Simulation summary

| Compound | Space group | Case | Theory | Remark | Result |
|---|---|---|---|---|---|
| Hf5Ge4 | P6_3/mcm, hexagonal | neutral Ge vacancy (8-fold site), 36-atom host supercell, Ge-rich regime | MACE-MPA-0 (machine-learned potential) | - | defect formation energy 0.67 eV |
| Sc6Al2O | Fm-3m, cubic | - | DFT (LDA) | doubtful: it includes the strain energy of another functional's geometry | energy of formation -1.03 eV per atom |
| TiVInC | P6_3mc, hexagonal | neutral In vacancy, periodic cell with 32 atoms | DFT-r2SCAN | doubtful: the cells may be in different spin or electronic states, so their differences needn't come from the stated change | density of states within about 0.4 eV of the Fermi level 0.512 states/eV per atom; net spin moment of the cell 5.415 μB |
| SrGeF6 (strontium hexafluorogermanate) | Fm-3m, cubic | (110) slab, 14.9 Å slab | DFT-r2SCAN | - | ionization potential 8.27 eV |
| AuNiSb | F-43m, cubic | - | rev-vdW-DF2 | - | density of states within about 0.4 eV of the Fermi level 0.560 states/eV per atom |
| SrInN | P4/nmm | - | PET-MAD-S 1.6 (machine-learned potential) | - | volume 20.9 Å³ per atom |
| Y6Au5Sn | Cmmm | (010) surface, 15.2 Å film | vdW-DF2 | - | calculated band gap 0.00 eV |
| triclinic CaSi2O5 | - | In atom occupying a Si lattice site (site 5 of 5), 1 of 8 replaced | DD-r2SCANH | - | calculated gap between filled and empty levels 4.628 eV; net spin moment of the cell 1 μB; largest spin moment on one atom 0.650 μB |
| Pd2CuSn | Fm-3m | - | DFT-PBEsol | - | density of states within about 0.4 eV of the Fermi level 0.411 states/eV per atom |
| Si3C | Cmcm, orthorhombic | (001) slab, 6.6 Å slab | DFT-HSE06 | - | calculated band gap 0.00 eV |
| Zr2Pt2GeSi | R3m, rhombohedral | - | DFT-PBEsol | - | elastic constant C44 60.52 GPa; Poisson's ratio (Hill average) 0.321; longitudinal speed of sound in a polycrystal 5.057 km/s; transverse speed of sound in a polycrystal 2.595 km/s; elastic Debye temperature 324.7 K |
| CePdCd | P-62m, hexagonal | - | DFT-PBEsol | - | net moment 0.19 μB per atom |
| Cu2CdGeS2Se2 | C2, monoclinic | - | DD-r2SCANH+SOC | - | calculated widest gap near the Fermi level 1.101 eV; calculated gap between filled and empty levels 1.101 eV |
| Sc6Ga2O | Fm-3m, cubic | neutral Sc vacancy, periodic cell with 36 atoms | mBEEF | - | density of states within about 0.4 eV of the Fermi level 0.939 states/eV per atom |
| Sn3PtS8 | P2/m, monoclinic | two-dimensional crystal, 1L nanosheet | rev-vdW-DF2 | - | energy of formation -0.45 eV per atom |
| KHBrI | Pm, monoclinic | Cl atom occupying an I lattice site, 1 of 8 replaced | TASK | - | calculated widest gap near the Fermi level 5.820 eV; calculated gap between filled and empty levels 5.820 eV |
| Nb3SiN | Cmcm, orthorhombic | - | MACE-MPA-0 (machine-learned potential) | - | volume 14.0 Å³ per atom |
| Mg3Ga2Al | - | (010) film, about 7 Å thick ({001} on the underlying tetragonal axes), with Cd for the outermost Mg | DFT-HSE06 | doubtful | work function 4.12 eV |
| Sr2Pd4GeAs3 | P-4m2, tetragonal | neutral Sr vacancy, periodic cell with 30 atoms | DFT-r2SCAN | - | density of states within about 0.4 eV of the Fermi level 0.506 states/eV per atom |
| RbCrVCl6 | P312, trigonal | (11-20) slab, 6.2 Å slab | HSE12s | - | ionization potential 7.17 eV |
| HfTiSi | P31m, trigonal | - | DFT-HSE06 | - | density of states within about 0.4 eV of the Fermi level 0.402 states/eV per atom |
| Ga4AlIn3As6Sb2 | Cm, monoclinic | - | DFT-PBEsol | - | energy of formation -0.20 eV per atom |
| Al5Sb3Se3 | Pmm2 | Ga substituting for Al (next to 3 Sb and 1 Se), 1 in 20 | HISS | - | calculated widest gap near the Fermi level 1.745 eV; calculated gap between filled and empty levels 1.745 eV |
| LaIn | - | (110)-oriented slab, approximately 14 Å thick | DFT (LDA) | - | density of states within about 0.2 eV of the Fermi level 0.885 states/eV per atom |